Computed values

amorphous Ga-Zn-O with Ga:Zn = 2:1, O atom (bonded to 2 Ga; 3.75 Å from the defect) at an O vacancy (charge 0; the missing O was bonded to 2 Ga and 1 Zn; nearest metals Ga at 1.4 Å, Ga at 1.7 Å, Zn at 2.3 Å, Ga at 3.1 Å and Ga at 3.1 Å); r²SCAN (remark: such values missed their lab check; a learned potential made the glass); NQCC C_Q for ¹⁷O -5.58 MHz; EFG tensor asymmetry 0.67